{"formula": "an isolated pair of neutral Nb and Pd atoms", "case": "lowest electronic state found, head-on collision, by centre-of-mass energy", "xc": "scalar-relativistic ωB97M-V", "remark": "not checked against measurements", "distance of closest approach r0 at E = 1000 eV [Å]": 0.684, "distance of closest approach r0 at E = 3000 eV [Å]": 0.4843}
{"formula": "an isolated pair of neutral Cu and Rb atoms", "case": "lowest electronic state found, head-on collision, by centre-of-mass energy", "xc": "scalar-relativistic ωB97M-V", "remark": "not checked against measurements", "distance of closest approach r0 at E = 1 eV [Å]": 1.970, "distance of closest approach r0 at E = 3 eV [Å]": 1.796, "distance of closest approach r0 at E = 10 eV [Å]": 1.542, "distance of closest approach r0 at E = 30 eV [Å]": 1.295, "distance of closest approach r0 at E = 100 eV [Å]": 1.025, "distance of closest approach r0 at E = 300 eV [Å]": 0.806}
{"formula": "Ru + W system (two neutral atoms in free space)", "case": "lowest state found, head-on (180° c.m. scattering), c.m. energies", "xc": "scalar-relativistic r2SCAN", "remark": "not checked against measurements; lacks spin-orbit coupling, which matters here", "distance of closest approach r0 at E = 1 eV [Å]": 1.666, "distance of closest approach r0 at E = 3 eV [Å]": 1.620, "distance of closest approach r0 at E = 10 eV [Å]": 1.514, "distance of closest approach r0 at E = 30 eV [Å]": 1.362, "distance of closest approach r0 at E = 100 eV [Å]": 1.151}
{"formula": "Ne + Ag system (two neutral atoms in free space)", "case": "lowest state found, head-on (180° c.m. scattering), c.m. energies", "xc": "scalar-relativistic LDA", "remark": "not checked against measurements", "distance of closest approach r0 at E = 1 eV [Å]": 1.945, "distance of closest approach r0 at E = 3 eV [Å]": 1.703, "distance of closest approach r0 at E = 10 eV [Å]": 1.441, "distance of closest approach r0 at E = 30 eV [Å]": 1.206, "distance of closest approach r0 at E = 100 eV [Å]": 0.939, "distance of closest approach r0 at E = 300 eV [Å]": 0.703}
{"formula": "N + Ne system (two neutral atoms in free space)", "case": "lowest state found, head-on (180° c.m. scattering), c.m. energies", "xc": "scalar-relativistic MP2", "remark": "not checked against measurements", "distance of closest approach r0 at E = 1 eV [Å]": 1.880, "distance of closest approach r0 at E = 3 eV [Å]": 1.593, "distance of closest approach r0 at E = 10 eV [Å]": 1.121, "distance of closest approach r0 at E = 30 eV [Å]": 0.840, "distance of closest approach r0 at E = 100 eV [Å]": 0.613, "distance of closest approach r0 at E = 300 eV [Å]": 0.4364}
{"formula": "isolated system of two neutral iron atoms", "case": "lowest state found, head-on (180° c.m. scattering), c.m. energies", "xc": "scalar-relativistic ωB97M-V", "remark": "not checked against measurements", "distance of closest approach r0 at E = 1 eV [Å]": 1.875, "distance of closest approach r0 at E = 3 eV [Å]": 1.629, "distance of closest approach r0 at E = 10 eV [Å]": 1.336, "distance of closest approach r0 at E = 30 eV [Å]": 1.117, "distance of closest approach r0 at E = 100 eV [Å]": 0.900, "distance of closest approach r0 at E = 300 eV [Å]": 0.702}
{"formula": "Rb + Tl system (two neutral atoms in free space)", "case": "lowest state found, head-on (180° c.m. scattering), c.m. energies", "xc": "scalar-relativistic LDA", "remark": "not checked against measurements; lacks spin-orbit coupling, which matters here", "distance of closest approach r0 at E = 1 eV [Å]": 2.433, "distance of closest approach r0 at E = 3 eV [Å]": 2.188, "distance of closest approach r0 at E = 10 eV [Å]": 1.864, "distance of closest approach r0 at E = 30 eV [Å]": 1.554, "distance of closest approach r0 at E = 100 eV [Å]": 1.233}
{"formula": "an isolated pair of neutral F and Pb atoms", "case": "lowest electronic state found, head-on collision, by centre-of-mass energy", "xc": "scalar-relativistic CCSD(T)", "remark": "not checked against measurements; lacks spin-orbit coupling, which matters here", "distance of closest approach r0 at E = 1 eV [Å]": 1.549, "distance of closest approach r0 at E = 3 eV [Å]": 1.499, "distance of closest approach r0 at E = 10 eV [Å]": 1.383, "distance of closest approach r0 at E = 30 eV [Å]": 1.216, "distance of closest approach r0 at E = 100 eV [Å]": 0.978}
{"formula": "H + La system (two neutral atoms in free space)", "case": "lowest state found, head-on (180° c.m. scattering), c.m. energies", "xc": "scalar-relativistic PBE0", "remark": "not checked against measurements", "distance of closest approach r0 at E = 1 eV [Å]": 1.345, "distance of closest approach r0 at E = 3 eV [Å]": 1.244, "distance of closest approach r0 at E = 10 eV [Å]": 1.048, "distance of closest approach r0 at E = 30 eV [Å]": 0.825, "distance of closest approach r0 at E = 100 eV [Å]": 0.574, "distance of closest approach r0 at E = 300 eV [Å]": 0.3727}
{"formula": "Ar + Cs system (two neutral atoms in free space)", "case": "lowest state found, head-on (180° c.m. scattering), c.m. energies", "xc": "scalar-relativistic CCSD(T)", "remark": "not checked against measurements", "distance of closest approach r0 at E = 1 eV [Å]": 2.654, "distance of closest approach r0 at E = 3 eV [Å]": 2.322, "distance of closest approach r0 at E = 10 eV [Å]": 1.938, "distance of closest approach r0 at E = 30 eV [Å]": 1.571, "distance of closest approach r0 at E = 100 eV [Å]": 1.191, "distance of closest approach r0 at E = 300 eV [Å]": 0.878}
{"formula": "an isolated pair of neutral F and Ti atoms", "case": "lowest electronic state found, head-on collision, by centre-of-mass energy", "xc": "scalar-relativistic LDA", "remark": "not checked against measurements", "distance of closest approach r0 at E = 1000 eV [Å]": 0.3786, "distance of closest approach r0 at E = 3000 eV [Å]": 0.2334}
{"formula": "Be + Zn system (two neutral atoms in free space)", "case": "lowest state found, head-on (180° c.m. scattering), c.m. energies", "xc": "scalar-relativistic MP2", "remark": "not checked against measurements", "distance of closest approach r0 at E = 3 eV [Å]": 1.648, "distance of closest approach r0 at E = 10 eV [Å]": 1.263, "distance of closest approach r0 at E = 30 eV [Å]": 0.949, "distance of closest approach r0 at E = 100 eV [Å]": 0.682, "distance of closest approach r0 at E = 300 eV [Å]": 0.4846, "distance of closest approach r0 at E = 1000 eV [Å]": 0.2984}
{"formula": "Cr + Ga system (two neutral atoms in free space)", "case": "lowest state found, head-on (180° c.m. scattering), c.m. energies", "xc": "scalar-relativistic PBE0", "remark": "not checked against measurements", "distance of closest approach r0 at E = 1000 eV [Å]": 0.530, "distance of closest approach r0 at E = 3000 eV [Å]": 0.374}
{"formula": "Sn + Ir system (two neutral atoms in free space)", "case": "lowest state found, head-on (180° c.m. scattering), c.m. energies", "xc": "scalar-relativistic Hartree-Fock", "remark": "not checked against measurements", "distance of closest approach r0 at E = 1000 eV [Å]": 0.754, "distance of closest approach r0 at E = 3000 eV [Å]": 0.555}
{"formula": "Mg + Ca system (two neutral atoms in free space)", "case": "lowest state found, head-on (180° c.m. scattering), c.m. energies", "xc": "scalar-relativistic ωB97M-V", "remark": "not checked against measurements", "distance of closest approach r0 at E = 1 eV [Å]": 2.725, "distance of closest approach r0 at E = 3 eV [Å]": 2.258, "distance of closest approach r0 at E = 10 eV [Å]": 1.625, "distance of closest approach r0 at E = 30 eV [Å]": 1.258, "distance of closest approach r0 at E = 100 eV [Å]": 0.913, "distance of closest approach r0 at E = 300 eV [Å]": 0.629}
{"formula": "Sc + Sn system (two neutral atoms in free space)", "case": "lowest state found, head-on (180° c.m. scattering), c.m. energies", "xc": "scalar-relativistic Hartree-Fock", "remark": "not checked against measurements", "distance of closest approach r0 at E = 1000 eV [Å]": 0.606, "distance of closest approach r0 at E = 3000 eV [Å]": 0.4159}
{"formula": "Si + Sr system (two neutral atoms in free space)", "case": "lowest state found, head-on (180° c.m. scattering), c.m. energies", "xc": "scalar-relativistic CCSD(T)", "remark": "not checked against measurements", "distance of closest approach r0 at E = 1 eV [Å]": 2.243, "distance of closest approach r0 at E = 3 eV [Å]": 1.987, "distance of closest approach r0 at E = 10 eV [Å]": 1.637, "distance of closest approach r0 at E = 30 eV [Å]": 1.343, "distance of closest approach r0 at E = 100 eV [Å]": 1.038, "distance of closest approach r0 at E = 300 eV [Å]": 0.750}
{"formula": "Ga + Au system (two neutral atoms in free space)", "case": "lowest state found, head-on (180° c.m. scattering), c.m. energies", "xc": "scalar-relativistic Hartree-Fock", "remark": "not checked against measurements", "distance of closest approach r0 at E = 1000 eV [Å]": 0.673, "distance of closest approach r0 at E = 3000 eV [Å]": 0.4971}
{"formula": "an isolated pair of neutral Cr and Ge atoms", "case": "lowest electronic state found, head-on collision, by centre-of-mass energy", "xc": "scalar-relativistic r2SCAN", "remark": "not checked against measurements", "distance of closest approach r0 at E = 1 eV [Å]": 1.799, "distance of closest approach r0 at E = 3 eV [Å]": 1.682, "distance of closest approach r0 at E = 10 eV [Å]": 1.483, "distance of closest approach r0 at E = 30 eV [Å]": 1.259, "distance of closest approach r0 at E = 100 eV [Å]": 1.001, "distance of closest approach r0 at E = 300 eV [Å]": 0.763}
{"formula": "P + Ru system (two neutral atoms in free space)", "case": "lowest state found, head-on (180° c.m. scattering), c.m. energies", "xc": "scalar-relativistic LDA", "remark": "not checked against measurements", "distance of closest approach r0 at E = 1000 eV [Å]": 0.533, "distance of closest approach r0 at E = 3000 eV [Å]": 0.3635}
{"formula": "an isolated pair of neutral Bi atoms", "case": "lowest electronic state found, head-on collision, by centre-of-mass energy", "xc": "scalar-relativistic PBE0", "remark": "not checked against measurements", "distance of closest approach r0 at E = 300 eV [Å]": 1.099, "distance of closest approach r0 at E = 1000 eV [Å]": 0.835, "distance of closest approach r0 at E = 3000 eV [Å]": 0.620}
{"formula": "F + Bi system (two neutral atoms in free space)", "case": "lowest state found, head-on (180° c.m. scattering), c.m. energies", "xc": "scalar-relativistic r2SCAN", "remark": "not checked against measurements", "distance of closest approach r0 at E = 300 eV [Å]": 0.750, "distance of closest approach r0 at E = 1000 eV [Å]": 0.527, "distance of closest approach r0 at E = 3000 eV [Å]": 0.3574}
{"formula": "Rb + Xe system (two neutral atoms in free space)", "case": "lowest state found, head-on (180° c.m. scattering), c.m. energies", "xc": "scalar-relativistic LDA", "remark": "not checked against measurements", "distance of closest approach r0 at E = 1000 eV [Å]": 0.700, "distance of closest approach r0 at E = 3000 eV [Å]": 0.4912}
{"formula": "an isolated pair of neutral As and Au atoms", "case": "lowest electronic state found, head-on collision, by centre-of-mass energy", "xc": "scalar-relativistic MP2", "remark": "not checked against measurements", "distance of closest approach r0 at E = 1 eV [Å]": 1.844, "distance of closest approach r0 at E = 3 eV [Å]": 1.762, "distance of closest approach r0 at E = 10 eV [Å]": 1.606, "distance of closest approach r0 at E = 30 eV [Å]": 1.407, "distance of closest approach r0 at E = 100 eV [Å]": 1.160, "distance of closest approach r0 at E = 300 eV [Å]": 0.928}